| crystal | theory | log10 of the gate leakage [A/cm²] |
|---|---|---|
| WC/HfO₂ (2.6 nm)/SiO₂ (0.5 nm) with 2 C in the oxygen plane | Tsu-Esaki tunnelling with the PBEsol/HSE06 barrier and PBEsol band mass | -6.20 |
| ZrN on 1.8 nm HfO2 and 0.7 nm SiO2, cap plane with 1 Al and 1 Y, oxygen plane with 3 vacant, contact plane with 4 vacant | Tsu-Esaki tunnelling with the PBEsol/HSE06 barrier and PBEsol band mass | -4.64 |
| TiN metal gate on 2.1 nm HfO₂ over 0.5 nm SiO₂ (cap plane: 1 Ta, oxygen plane: 3 N, contact plane: 4 Hf) | Tsu-Esaki tunnelling with the PBEsol/HSE06 barrier and PBEsol band mass | -3.59 |
| HfN on 2.2 nm HfO2 and 0.5 nm SiO2, oxygen plane with 1 C and 2 N | Tsu-Esaki tunnelling with the PBEsol/HSE06 barrier and PBEsol band mass | -3.05 |
| TaC metal gate on 2.75 nm HfO₂ over a 0.5 nm SiO₂ interfacial layer (3 N incorporated in the O plane, 1 Nb and 3 Ru in the contact plane) | Tsu-Esaki tunnelling with the PBEsol/HSE06 barrier and PBEsol band mass | -7.60 |